At the r2SCAN+rVV10 level, a free-standing (001) film of 6 cation layers cut from monoclinic (P21/c) ZrO2 (with 1 × (O replaced by 2 F) on each face per 27 Å² cell) (remark: not checked against measurements; the k-mesh can miss a band edge) shows an electron affinity (EA) based on the bulk conduction band edge, averaged over the top and bottom surfaces of 3.57 eV.
According to rev-vdW-DF2, CN on Mo(110) (1.12 nm² surface supercell) (remark: the surface itself rearranges; a forced packing, past saturation) has a Φ(θ = 8.0 nm⁻²) of 6.23 eV and a q_Bader per adsorbate (average, 8.0 nm⁻²) of -1.06 e.
At the optB88-vdW//rev-vdW-DF2 level, breakdown of CHCHCHCCHCH already adsorbed on ruthenium (10-11) into CHCHCCH* and C2H2* (remark: the same calculation in rev-vdW-DF2 missed its lab check) shows a forward activation barrier from the adsorbed reactant of 0.67 eV.
At the LAK level, ZrSb2 (Pnnm) (r2SCAN structure, axes c < a < b) shows a Fermi velocity averaged over the Fermi surface of 4.22 ×10⁵ m/s.
According to r2SCAN+rVV10, the etch step *SnF + HCl(g) → *SnF-Cl + H (on 1 F) (HCl splitting its H-Cl bond) on fluorinated rutile SnO2(110) (4.7 terminal F/nm², 4.7 bridging F/nm²) (surface unit cell of 1.29 nm²) (remark: not checked against measurements; other bonds change too; sensitive to the slab's thickness) has an E_product − E_reactants for the same dissociation (reactants separated, product the lowest in energy found and possibly bonded otherwise than written) of 1.01 eV.
At the harmonic transition-state theory on optB88-vdW//rev-vdW-DF2 level, Ti(HI)NI2(ads) → TiNI2(ads) + HI(ads) on mixed-terminated (N/Ti) TiN(100) (remark: the same calculation in rev-vdW-DF2 missed its lab check on barriers; a bond is so stretched that an adsorbate may be little more than its pieces) shows a log10 of the rate constant of the forward reaction in s⁻¹ at 200 °C of 10.2, a log10 of the rate constant of the forward reaction in s⁻¹ at 300 °C of 10.6 and a log10 of the rate constant of the forward reaction in s⁻¹ at 400 °C of 10.9.
According to PBE0-D3(BJ)/SMD//B3LYP-D4, Hf-N scission by HCl at an oxidized Hf nitride surface (aqueous, cluster model Hf(OH)3-NHHf(OH)3) (3 additional explicit water molecules, 1 M preassociated etchant, incoming ligand binds to the metal first) (remark: this method missed its lab check; includes the metal's uptake of water; the metal may hold too few waters; forms with a further bridge, which can be much lower, were left out) has a complexation free energy at 25 °C (reactant complex minus separated reactants) of -166.9 kJ mol⁻¹, a Gibbs energy of activation Δ‡G for TS1 measured from the isolated reactants (formation of the Hf-Cl bond, 25 °C) of -139.4 kJ mol⁻¹, a ΔG of the intermediate vs. separated reactants (bond intact, new ligand other than H2O on the metal, 25 °C) of -183.7 kJ mol⁻¹, a Gibbs free energy of TS2 (Hf–N bond cleavage) relative to the separated reactants at 25 °C of -126.8 kJ mol⁻¹ and a relative free energy of the product complex (PC) at 25 °C, with the sum of the isolated reactants set to zero of -216.4 kJ mol⁻¹.
According to scalar-relativistic r2SCAN, a two-atom system of uncharged Al and Pb in free space (best candidate found for the electronic ground state) has a HOMO level at 0.6 Å separation of -2.35 eV, a HOMO level at 0.7 Å separation of -3.61 eV, a HOMO level at 0.8 Å separation of -6.70 eV, a HOMO level at 0.9 Å separation of -6.69 eV, a HOMO level at 1 Å separation of -6.22 eV and a HOMO level at 1.1 Å separation of -5.86 eV.
According to harmonic transition-state theory on rev-vdW-DF2, the reaction Al(EtCp)Cl2* → AlCl2* + (EtCp)* on Al/Ir-terminated IrAl(110) (remark: this method missed its lab check on barriers) has a log10 of the rate constant of the forward reaction in s⁻¹ at 200 °C of 7.2, a log10 of the rate constant of the forward reaction in s⁻¹ at 300 °C of 8.4, a log10 of the rate constant of the forward reaction in s⁻¹ at 400 °C of 9.3, a log10 kb (s⁻¹ per site, unit coverages) at 300 °C of 7.1 and a log10 of the reactive sticking probability at 300 °C of 0.0.
At the HSE06 ΔSCF on r2SCAN+rVV10 geometries level, a surface N atom (bonded to 2 H and Si, and to Zr of the adsorbate; 0.1 Å above the adsorbate-free surface's top heavy atom) beside the adsorbed product of the step N-Zr(NMe2)3* + NH3 → N-Zr(NH2)(NMe2)2* + HNMe2 (earlier: Zr(NMe2)4 binds at N-H and loses NMe2 as HNMe2) on β-Si3N4 (0001) facet functionalized with NH2 at 6.0/nm² and NH at 6.0/nm² (coverage 0.67 × 10¹⁴ cm⁻²) (remark: its lab check passed, but had no case like this; the product may have lower forms) shows a binding energy Eb of the nitrogen 1s level with respect to the vacuum level of the surface without adsorbates (calibrated to one measured line) of 402.60 eV and a binding energy offset of the nitrogen 1s photoemission peak from the substrate's own peak of 2.16 eV.
According to rev-vdW-DF2//r2SCAN+rVV10, the reaction [C2H3O2]* + Ru(C6H6)(chd) → [C2H3O2]Ru(C6H6)* + chd (Ru(C6H6)(chd) = (benzene)(1,3-cyclohexadiene)ruthenium) at a full inhibitor layer of acetic acid (bound by AcOH + OH* → C2H3O2* + H2O; 0.7 per nm²) on SiOCH, modeled as methylated amorphous SiO2 with 2.8 Si-CH3 and 1.4 OH per nm² (1.45 nm² surface unit cell) (remark: not checked against measurements; from a constrained structure, not a true saddle; one patch of a glass that a learned potential made; the products lie above the transition state; the slab may have a lower form) has a transition-state energy referenced to the reactants at infinite separation of 2.52 eV.
At the LAK on r2SCAN geometries level, N-doped SiGe (F-43m, 8.7×10²⁰ cm⁻³, 3.7% of Ge sites substituted) (chemically ordered alloy, ordered neutral dopants, lattice constants fixed at pristine r2SCAN values, dopant site symmetry 3m, SOC neglected) (remark: not checked against measurements; another form is close in energy, and other methods may prefer it) shows a calculated eigenvalue gap between occupied and empty bands of the doped system on the k-mesh used of 0.152 eV.
At the r2SCAN level, an O atom (bonded to 1 In and 2 Ga; to 2 In and 2 Ga without the defect; 2.89 Å from the defect) at an O vacancy (charge +2; the missing O was bonded to 2 In, 1 Ga and 1 Zn; nearest metals In at 2.1 Å, Ga at 2.2 Å, Zn at 2.5 Å, Zn at 3.6 Å and In at 3.6 Å) in amorphous phase of In-Ga-Zn-O with 1:3:2 cation stoichiometry (remark: not checked against measurements; a learned potential made the glass; without the cell's charged background, about 0.2 eV higher per unit of positive charge; with the core hole its sign may differ) shows an O 1s binding energy shift without final-state effects, relative to the O average in the defect-free film of 0.39 eV and an initial-state O 1s core-level shift (CLS) from the same atom's binding energy in the pristine structure of 0.24 eV.
According to CCSD(T)//ωB97X-D3(BJ), electron-impact ion-pair formation from gas-phase B(SiH3)2 yielding B(SiH3)⁺ and SiH3⁻ (remark: not checked against measurements) has a thermodynamic threshold energy at 0 K of 10.07 eV.
At the ωB97X-D3(BJ) level, gaseous TiCl2Br2⁺ (doublet, cation of: dibromodichlorotitanium) shows a q_Hirshfeld(Ti) of 0.50 e, a partial charge per Cl atom (Hirshfeld) of 0.03 e, a partial charge per Br atom (Hirshfeld) of 0.22 e, a Ti Hirshfeld spin population of -0.02, a per-atom Cl Hirshfeld spin population of 0.01 and a per-atom Br Hirshfeld spin population of 0.51.
At the LDA on r2SCAN+rVV10 geometries level, a slab of Pca2_1 Hf0.5Zr0.5O2(001) in contact on both sides with the (001) surface of short-circuited tantalum electrodes (8-cation-layer monodomain ordered-alloy film, abrupt interfaces, body-centered cubic tantalum strained to match, cubic fluorite as the polarization reference) (remark: the same calculation in r2SCAN+rVV10 missed its lab check; includes any change in the interface's bonding) shows a Φn(P away from electrode) − Φn(P toward electrode) of 0.30 eV.
At the r2SCAN level, V migration by the interstitial mechanism in C (Fd-3m) (path: the lowest for long-range travel, charge 0) (remark: a rival form or path lies close; a doubtful electronic state; this method missed its lab check) shows an energy barrier to migration with the cell volume changed hydrostatically by -1.5% of 2.132 eV, an energy barrier to migration with the cell volume changed hydrostatically by +1.5% of 2.088 eV, an Em at -2% biaxial (001) in-plane strain, most favourable orientation of 2.069 eV, an Em at +2% biaxial (001) in-plane strain, most favourable orientation of 2.003 eV, a minimum hopping barrier among orientations at ε = -1% under uniaxial stress σ ∥ [110] of 2.198 eV and a minimum hopping barrier among orientations at ε = +1% under uniaxial stress σ ∥ [110] of 2.251 eV.
At the CCSD(T)//ωB97X-D3(BJ) level, formation of the OH⁺ fragment ion via e⁻ + Ni(OH) → Ni + OH⁺ + 2e⁻ in the gas phase (remark: not checked against measurements; spin-contaminated) shows a thermodynamic threshold energy at 0 K of 16.37 eV.
At the LDA on r2SCAN+rVV10 geometries level, an orthorhombic (Pca2_1) Hf0.5Zr0.5O2(111) ferroelectric capacitor with Ru(0001) electrodes at zero bias (film thickness 6 cation planes, ordered cation arrangement, misfit strain taken up by hcp Ru, sharp interfaces, no domain walls, P measured from cubic fluorite, F-rich upper interface (+1/2 per outermost cation), P toward the lower interface) (remark: the same calculation in HSE06 missed its lab check) shows an n-type Schottky barrier with polarisation pointing away from the interface of 1.47 eV, an electron Schottky barrier height with polarization pointing toward the interface of 1.71 eV, a hole Schottky barrier height with polarization pointing away from the interface of 2.52 eV and a Schottky barrier for holes ΦBp (P toward the contact) of 2.27 eV.
According to HSE06-D3(BJ)//r2SCAN+rVV10 with a CCSD(T) cluster correction, the etch step (*Si)(*SiH)2SiH + H2O(g) + H2O(g) → (*Si)(*SiH)SiH(OH) + *SiH2 + H2O(g) (H2O breaking the Si-Si chain bond, with a second H2O as the proton's relay) on H-covered Si(110) with one adatom bound to each topmost Si (1.25 nm² supercell) (remark: r2SCAN+rVV10 missed its lab check on barriers; a lower path may exist) has an activation energy Ea with respect to the adsorbed reactant state of 2.25 eV, a ΔE‡ measured from the separated reactants of 1.80 eV and an E(TS) − E(adsorbed products) of 1.86 eV.
According to HSE06, tungsten at an interstitial site (W_i) in B-ditantalum pentoxide (remark: a lower state may be missing; spin-orbit coupling matters here, and is left out; less sure for a partly filled d or f shell; an unsure finite-size correction; the host's gap is unsure; this method missed its lab check) has an ε(6+/5+) − Ev of 2.61 eV and an Ec − ε(6+/5+) of 2.15 eV.
According to r2SCAN+rVV10, the MoN/o-HfO2/MoN stack in short circuit ((001)-oriented Pca2_1 film, N-terminated (0001) electrodes) (8 cation planes thick, NiAs-type MoN strained to fit the film, abrupt single-domain model, polarization counted from cubic fluorite, polarity named as it started, at the interface that the polarization points toward) (remark: not checked against measurements; the electrode is strained by up to 5.7%; the film didn't stay uniform, so its phase and any polarization are only the starting ones; an electrode reconstructed; the film reconstructed here) has an areal density of Hf(film)–Mo(electrode) contacts of 15.3 per nm², a length of the shortest contact between hafnium in the film and molybdenum in the electrode of 2.98 Å and an average Hf–Mo contact length (Hf in the film, Mo in the electrode) of 3.42 Å.
According to HSE06+rVV10 on r2SCAN+rVV10 geometries, Ir on free-standing graphene with a 21.8° tilt GB (5-7 defects) (remark: the same calculation in r2SCAN+rVV10 missed its lab check) has an Eb at the lowest-energy site, relative to the free atom (positive = bound) of 1.65 eV, an ETS − E_free atom for penetration through the sheet of 2.80 eV, a lowest-energy-site energy with respect to an adatom on the pristine monolayer of -0.48 eV and a saddle-point energy for permeation through the sheet, relative to an adatom on the pristine sheet of 3.98 eV.
At the ωB97X-D3(BJ) level, gaseous MoCp2(NH2)2 (name: diamidobis(cyclopentadienyl)molybdenum) shows a zero-point vibrational energy of 6.121 eV.
At the PBE0-D3(BJ) level, the gas-phase reaction BCl2(Me-amd) → BCl(Me-amd) + Cl (Me-amd: N,N'-dimethylacetamidinato) shows a d_reactant(B-Cl), leaving ligand of 1.819 Å, a sum of Wiberg-Mayer bond orders to the leaving ligand of 1.00, a relaxed force constant of the cleaved bond, before cleavage of 251 N/m, a Bader charge of the leaving ligand in the reactant of -0.73 e and an electronic dissociation energy to frozen fragments of 493 kJ mol⁻¹.
According to r2SCAN-D4//ωB97X-D3(BJ), gaseous ZnMe2(py) (name: dimethyl(pyridine)zinc) (remark: not checked against measurements) has a VIE of 8.09 eV, an adiabatic ionization energy of 7.13 eV, an adiabatic electron affinity Eea of 0.50 eV and a vertical photodetachment energy of the anion of 0.76 eV.
According to PBE0-D3(BJ)//ωB97X-D3(BJ), Cl⁻ production by DEA to gas-phase WFCl3 with WFCl2 as the neutral fragment (remark: not checked against measurements) has a thermodynamic threshold energy at 0 K of 0.28 eV.
At the HSE06 level, interstitial hydrogen in amorphous indium gallium zinc oxide (In:Ga:Zn = 4:1:1) (averaged over sites) (remark: a learned potential made the glass; not checked against measurements; only 5 of 28 sites gave a value; in r2SCAN it would probably ionise first at most sites; a larger cell would probably lower r2SCAN's barrier at most sites) shows a min. single-hop energy barrier for hydroxyl formation from H bound to metal, charge state -1 of 1.23 eV.
According to ωB97M-V/SMD//B3LYP-D4, the aqueous cleavage of the Ga-N bond of [Ga(OH)3-NH2]⁻ (a cluster model of GaN in an alkali) by HF with H3O⁺ (3 further explicit waters, etchant at 1 mol/L, its parts already together, a path on which the metal first binds the new group) (remark: this method missed its lab check; the metal has fewer neighbors than in many solids, so may react far more easily than its film; the metal may hold too few waters; ωB97M-V's barriers on metals are below measured ones) has a ΔE‡_elec(gas) contribution to ΔG‡ (25 °C) of 11.2 kJ mol⁻¹, an implicit solvation contribution to the free energy barrier at 25 °C of 33.0 kJ mol⁻¹, a ΔZPVE term in ΔG‡ (25 °C) of -8.1 kJ mol⁻¹, a finite-temperature enthalpy correction to the Gibbs free energy barrier (without ZPVE) at 25 °C of 0.2 kJ mol⁻¹ and a −TΔS contribution to ΔG‡ at 25 °C of -1.2 kJ mol⁻¹.
According to rev-vdW-DF2 on r2SCAN+rVV10 geometries, one gallium atom on an unsupported 1T-TiS2 monolayer with two sulfur vacancies, one on each side, at the closest possible distance (remark: the same calculation in r2SCAN+rVV10 missed its lab check; the empty opening is metastable) has an Eb at the lowest-energy site, relative to the free atom (positive = bound) of 2.72 eV, an ETS − E_free atom for penetration through the sheet of -1.31 eV, a lowest-energy-site energy with respect to an adatom on the pristine monolayer of 0.23 eV and a saddle-point energy for permeation through the sheet, relative to an adatom on the pristine sheet of 1.64 eV.
At the r2SCAN+rVV10 level, a 2-atom Ir cluster on chlorinated monoclinic HfO2(-111), with 2.3 terminal Cl and 6.9 bridging Cl per nm² (lowest energy found, reactions with the surface allowed) (remark: this method missed its lab check; may include a change of the surface itself; it reacts with the surface, and a lower structure may well be missing) shows an Eb = [n E_adatom/slab − E_cluster/slab − (n − 1) E_slab]/n of 0.56 eV, a formation energy per metal atom (reference: bulk metal) of 2.94 eV and an Eb/n relative to isolated gas-phase atoms (positive = bound) of 4.64 eV.
According to B2GP-PLYP-D3(BJ)//ωB97X-D3(BJ), the gas-phase dissociative ionization e⁻ + WOBr → WO + Br⁺ + 2 e⁻ (remark: not checked against measurements; a ground state's spin is unsure) has a thermodynamic threshold energy at 0 K of 15.55 eV.